We ran PBEsol on the Mg$_8$In$_3$ (001) surface (space group C2/m) (11.1 Å film) and found that its density of states within about 0.2 eV of the Fermi energy is 0.519 states/eV per atom. We ran HSE06 on the ordered Ta$_{0.5}$Nb$_{0.5}$C (101) surface (space group I4$_1$/amd) (11.9 Å film) and found that its density of states within about 0.2 eV of the Fermi energy is 0.243 states/eV per atom. When the IrPt$_3$Sb$_8$ (0001) surface (space group R$\bar{3}$) (7.5 Å film) is calculated with vdW-DF2, the density of states within about 0.2 eV of the Fermi energy is 0.577 states/eV per atom. When the Sc$_4$SiPS$_2$ (100) surface (space group I$\bar{4}$m2) (10.5 Å film) is calculated with HSE06 (remark: doubtful), the density of states within about 0.2 eV of the Fermi energy is 0.214 states/eV per atom. We ran HSE06 on the Sc$_2$RuBi (110) surface (space group P4/mmm) (9.2 Å film) (remark: doubtful) and found that its density of states within about 0.2 eV of the Fermi energy is 0.495 states/eV per atom. When the FeAl$_6$Ge$_2$ (10$\bar{1}$0) surface (space group P$\bar{6}$2m) (11.7 Å film) is calculated with HSE12, the density of states within about 0.2 eV of the Fermi energy is 0.166 states/eV per atom. When a (10$\bar{1}$1)-oriented film of IrRh$_2$In$_4$ (about 8 Å thick (on the ordered crystal's own axes), with Al for the outermost In) is calculated with HSE06, the density of states within about 0.2 eV of the Fermi energy is 0.373 states/eV per atom. When the (010) surface of AlSb (space group Cm) (4.8 Å film) is calculated with r2SCAN (remark: doubtful), the density of states within about 0.2 eV of the Fermi energy is 0.323 states/eV per atom. We ran HSEsol on ScPtNiGa (space group P6$_3$mc) and found that its density of states within about 0.2 eV of the Fermi energy is 0.535 states/eV per atom. We ran r²SCAN+D3(BJ) on a 2D sheet of MoReS$_3$Se (space group Cm) (2 layers) and found that its density of states within about 0.2 eV of the Fermi energy is 0.482 states/eV per atom. When a (110)-oriented film of ZrTaC (about 9 Å thick (on the ordered crystal's own axes), with Si for the outermost C) is calculated with PBEsol, the density of states within about 0.2 eV of the Fermi energy is 0.835 states/eV per atom. We ran PBEsol on the NpTe (110) surface (space group Pm$\bar{3}$m) (13.1 Å film) and found that its density of states within about 0.2 eV of the Fermi energy is 3.414 states/eV per atom, its electron spin polarization in an energy window around E$_F$ is 92.13 % and its largest on-site spin moment is 4.170 μB.